Computed values

When NiFeAl2S5 (P63mc) is calculated with r2SCAN+rVV10, the volume is 18.3 A^3/atom.
We ran DFT-r2SCAN on YScS3 (Pnma) and found that its crystal density is 3.59 g/cc, its E_hull (compound itself excluded from the hull) is 11 meV/atom and its cohesive energy of the solid is 5.70 eV per atom. As measured, YScS3 (orthorhombic, Pna21) has a density of 3.63 g/cm³ (single crystal, X-ray density).
We ran DFT-r2SCAN on the Mn4OsIr2Ga (001) surface (Pmm2) and found that its specific surface energy is 2.08 J m-2.
When kesterite Cu2ZnSiS4 (I-4) is calculated with DFT-r2SCAN, the compression modulus is 87 GPa.
We ran DFT-HSE06 on Ca(ClO4)2 (P-3) and found that its calculated band gap is 8.03 eV.
We ran DFT-r2SCAN on TaMn2 (P63/mmc) and found that its largest site-resolved magnetic moment is 2.76 μB, its net magnetization is 0.00 T, its absolute DOS spin polarization at EF is 0.00 % and its magnetic energy difference ΔE = E_other − EFM (lowest-energy other order) is -90 meV per magnetic atom.
We ran DFT-PBEsol on Ca4MgPdSi2 (I4/mcm) and found that its shear modulus of elasticity is 31 GPa and its elastic modulus is 76 GPa.
We ran r2SCAN+U on MnTiIrO6 (P312) and found that its volume is 10.5 A^3/atom.
When Nb4Si3 (I4/mcm) is calculated with DFT-r2SCAN, the volume is 17.4 A^3/atom.
When SmPtGeBr7 (P21/m) is calculated with r2SCAN+rVV10 (remark: 4f moments left out), the net magnetic moment μ is 0.00 μB/atom.
When TiRuS3 (R3c) is calculated with r2SCAN+rVV10, the formation energy from the elements is -1.12 eV per atom.
We ran DFT-r2SCAN on Bi2Ru2O7 (Fd-3m) and found that its shear modulus of elasticity is 87 GPa and its elastic modulus is 226 GPa.
When C3Sb5As (C2/m) is calculated with r2SCAN+rVV10, the net magnetic moment μ is 0.00 μB/atom.
When Ni2Pd16B3 (C2/m) is calculated with DFT-r2SCAN, the volume is 13.7 A^3/atom.
We ran r2SCAN+rVV10 on FeGeTe3 (R3m) and found that its volume is 25.9 A^3/atom.
We ran r2SCAN+U on BaCo2RuO5 (Cm) and found that its volume is 12.9 A^3/atom.